Calculated properties

Calculations on WTiCSi (space group #160) with MACE-MPA-0 (machine-learned potential) yield a lowest zone-center optical phonon frequency (negative if imaginary) of 134.0 cm^-1.

With MACE-MPA-0 (machine-learned potential), we obtain for Cu<sub>2</sub>GeSe<sub>3</sub> (space group #8) a lowest zone-center optical phonon frequency (negative if imaginary) of 43.18 cm^-1.

Calculations on AlNiPdTi (space group #187) with PET-OMat-S (machine-learned potential) yield a lowest zone-center optical phonon frequency (negative if imaginary) of 77.34 cm^-1.

Calculations on L10 PdCo with PET-OMat-S (machine-learned potential) yield a lowest zone-center optical phonon frequency (negative if imaginary) of 157.5 cm^-1.

With PET-OMat-S (machine-learned potential), we obtain for TiMoHf<sub>2</sub>O<sub>8</sub> (space group #21) a lowest zone-center optical phonon frequency (negative if imaginary) of 97.17 cm^-1.

Calculations on CaLiH<sub>3</sub> (space group #221) with DFT-PBEsol yield a lowest zone-center optical phonon frequency (negative if imaginary) of 277.3 cm^-1, an average high-frequency dielectric constant of 5.472, a static refractive index n(0) averaged over directions of 2.339 and a Δn (n<sub>e</sub> − n<sub>o</sub>) of 0.000.

With hybrid DFT (HSE06), we obtain for Ta2CuCS2 (space group P3m1) a lowest zone-center optical phonon frequency (negative if imaginary) of 80.63 cm^-1.

Calculations on MoMnFeZn (space group F-43m) with DFT (r2SCAN) (remark: doubtful) yield a lowest zone-center optical phonon frequency (negative if imaginary) of 174.5 cm^-1.

With DFT-PBEsol, we obtain for Mg<sub>2</sub>SiO<sub>4</sub> (space group #164) a lowest zone-center optical phonon frequency (negative if imaginary) of 145.3 cm^-1, an average high-frequency dielectric constant of 2.856, a static refractive index n(0) averaged over directions of 1.690 and a Δn (n<sub>e</sub> − n<sub>o</sub>) of 0.026. Experiment gives Mg2SiO4 (forsterite, Pnma) a refractive index of 1.66 (at 589 nm) and a size of the birefringence of 0.035 (at 589 nm).

With PET-MAD-S 1.6+D3(BJ) (machine-learned potential), we obtain for SrGaSiH (space group P3m1) (+1.2% biaxial strain in the (10-10) plane) a lowest zone-center optical phonon frequency (negative if imaginary) of 126.6 cm^-1.

With PET-OMAD-S (machine-learned potential), we obtain for Ag2ZnGeTe4 (space group I-42m) a lowest zone-center optical phonon frequency (negative if imaginary) of 30.75 cm^-1.

Calculations on LaZnGe (space group P63/mmc) with PET-OMAD-S (machine-learned potential) yield a lowest zone-center optical phonon frequency (negative if imaginary) of 15.15 cm^-1.